Simulation summary

DFT (r2SCAN) gives the point defect Cr_{Zn} in cubic ZnS (total magnetic moment 4 μB for q = 0 and 5 μB for q = -1) (remark: such values missed their lab check) an emission width at 0 K (electron capture at charge 0) of 0.19 eV.
DD-r2SCAN predicts that a nearest-neighbor N_{O}–H_{i} pair in bixbyite In2O3 (total magnetic moment 1 μB for q = +1 and 0 μB for q = 0, metastable configuration at q = 0) (remark: one charge is never the lowest (negative U); the host also self-traps holes; such values missed their lab check) has an emission width at 0 K (hole capture at charge 0) of 0.45 eV.
DFT (r2SCAN) predicts that a nearest-neighbor v_{Ge}–v_{Ge} pair in zinc-blende Si0.5Ge0.5 (ordered compound, not a random alloy, M_tot(q = 0) = 0 μB, M_tot(q = -1) = 1 μB) (remark: the same atoms are lower as another defect; the spin is unsure; may be a broken-symmetry spin state; such values missed their lab check) has an emission width at 0 K (electron capture at charge 0) of 0.10 eV and an emission width at 0 K (hole capture at charge -1) of 0.06 eV.
HISS gives a nearest-neighbor C_{i}–O_{i} pair in 4H-SiC (total magnetic moment 1 μB for q = -1 and 0 μB for q = -2) (remark: such values missed their lab check) an emission width at 0 K (hole capture at charge -2) of 0.38 eV.
hybrid DFT (HSE06) predicts that a nearest-neighbor In_{Ga}–N_{i} pair in GaN (total magnetic moment 1 μB for q = 0 and 0 μB for q = -1) (remark: the pair isn't bound at some charges; such values missed their lab check) has an emission width at 0 K (hole capture at charge -1) of 0.44 eV.
DFT (r2SCAN) predicts that a nearest-neighbor v_{O}–v_{Zr} pair in ordered Hf0.5Zr0.5O2 (Pc) (O site, CN = 1 Hf + 2 Zr, ⟨d⟩ = 2.11 Å, M = 0 μB (q = -2) and 1 μB (q = -3)) (remark: the host also self-traps holes; such values missed their lab check) has an emission width at 0 K (hole capture at charge -3) of 0.51 eV.
HISS predicts that interstitial Ni in monoclinic HfO2 (P21/c) (net spin 0 μB at charge +2 and 1 μB at charge +1) (remark: a lower electronic state was found; the host also self-traps holes; such values missed their lab check) has an emission width at 0 K (hole capture at charge +1) of 0.64 eV.
DD-r2SCAN gives the point defect Pt_{C} in diamond (C) (total magnetic moment 1 μB for q = +1 and 0 μB for q = 0) (remark: the spin is unsure; a lower electronic state was found; such values missed their lab check) an emission width at 0 K (hole capture at charge 0) of 0.22 eV.
DFT (r2SCAN) predicts that a nearest-neighbor Ge_{Al}–v_{O} pair in sapphire (Al2O3) (total magnetic moment 1 μB for q = +2 and 0 μB for q = +1) (remark: one charge is never the lowest (negative U); such values missed their lab check) has an emission width at 0 K (electron capture at charge +2) of 0.65 eV.
DD-r2SCAN predicts that a nearest-neighbor Ge_{Si}–H_{i} pair in beta-Si3N4 (total magnetic moment 1 μB for q = 0 and 0 μB for q = -1) (remark: it has rearranged away from the named sites; one charge is never the lowest (negative U); such values missed their lab check) has an emission width at 0 K (electron capture at charge 0) of 0.60 eV and an emission width at 0 K (hole capture at charge -1) of 0.54 eV.
DFT (r2SCAN) predicts that the point defect P_{O} in β-Ga2O3 (C2/m) (O site, CN = 3 (Ga), d_avg = 1.91 Å, M = 1 μB (q = 0), 0 μB (q = -1)) (remark: one charge is never the lowest (negative U); the host also self-traps holes; such values missed their lab check) has an emission width at 0 K (hole capture at charge -1) of 0.46 eV.
DFT (r2SCAN) gives the point defect Pd_{Zr} in monoclinic ZrO2 (total magnetic moment 1 μB for q = -3 and 0 μB for q = -4) (remark: it has rearranged away from the named sites; a lower electronic state was found; one vibration describes it poorly; the host also self-traps holes; such values missed their lab check) an emission width at 0 K (hole capture at charge -4) of 0.39 eV.
hybrid DFT (HSE06) predicts that Bi on Si's site next to C on Si's site in diamond cubic Si (Fd-3m) (net spin 0 μB at charge +1 and 1 μB at charge 0) (remark: such values missed their lab check) has an emission width at 0 K (electron capture at charge +1) of 0.12 eV and an emission width at 0 K (hole capture at charge 0) of 0.24 eV.
hybrid DFT (HSE06) gives the point defect O_{i} in hexagonal La2O3 (total magnetic moment 1 μB for q = -1 and 0 μB for q = -2) (remark: one charge is never the lowest (negative U); such values missed their lab check) an emission width at 0 K (electron capture at charge -1) of 0.50 eV.
hybrid DFT (HSE06) gives the point defect Sb_{N} in AlN (total magnetic moment 1 μB for q = +1 and 0 μB for q = 0) (remark: such values missed their lab check) an emission width at 0 K (electron capture at charge +1) of 0.51 eV.
DFT (r2SCAN) gives the point defect Bi_{Ti} in anatase TiO2 (total magnetic moment 1 μB for q = 0 and 0 μB for q = -1) (remark: one charge is never the lowest (negative U); the host also self-traps holes; such values missed their lab check) an emission width at 0 K (hole capture at charge -1) of 0.51 eV.
HISS gives the point defect Si_{Y} in cubic Y2O3 (on Y bonded to 6 O at 2.28 Å on average, magnetization 1 μB per cell at charge 0 and 0 μB per cell at charge -1, not the lowest-energy form at charge -1) (remark: one charge is never the lowest (negative U); a lower electronic state was found; the host also self-traps holes; such values missed their lab check) an emission width at 0 K (hole capture at charge -1) of 0.50 eV.
DFT (r2SCAN) predicts that the point defect Fe_{Zn} in ZnSe (total magnetic moment 5 μB for q = +1 and 4 μB for q = 0) (remark: such values missed their lab check) has an emission width at 0 K (electron capture at charge +1) of 0.17 eV and an emission width at 0 K (hole capture at charge 0) of 0.16 eV.
hybrid DFT (HSE06) gives a nearest-neighbor C_{O}–K_{i} pair in alpha-quartz SiO2 (P3221) (total magnetic moment 2 μB for q = +1 and 1 μB for q = 0, metastable configuration at q = 0) (remark: such values missed their lab check) an emission width at 0 K (hole capture at charge 0) of 0.62 eV.
DD-r2SCAN gives a nearest-neighbor Sn_{In}–W_{In} pair in ZnGaInO4 (P2/m) (cation-ordered, two In sites, one 6-fold O-coordinated at a mean 2.19 Å, the other 6-fold O-coordinated at a mean 2.19 Å, total moment 1 μB (charge +3) and 2 μB (charge +2), metastable at charge +3) (remark: the pair isn't bound at some charges; such values missed their lab check) an emission width at 0 K (hole capture at charge +2) of 0.48 eV.
hybrid DFT (HSE06) gives As on Ge's site next to P on Ge's site in diamond-cubic Ge (Fd-3m) (net spin 1 μB at charge +1 and 0 μB at charge 0, in a metastable form at charge 0) (remark: the pair isn't bound at some charges; such values missed their lab check) an emission width at 0 K (electron capture at charge +1) of 0.09 eV and an emission width at 0 K (hole capture at charge 0) of 0.12 eV.
DFT (r2SCAN) predicts that a vacancy of Al in zinc-blende AlAs (F-43m) (net spin 3 μB at charge 0 and 2 μB at charge -1) (remark: the spin is unsure; such values missed their lab check) has an emission width at 0 K (electron capture at charge 0) of 0.10 eV and an emission width at 0 K (hole capture at charge -1) of 0.14 eV.
DFT (r2SCAN) predicts that Ni on Cd's site in zinc-blende CdTe (F-43m) (net spin 2 μB at charge 0 and 1 μB at charge -1) (remark: such values missed their lab check) has an emission width at 0 K (hole capture at charge -1) of 0.10 eV.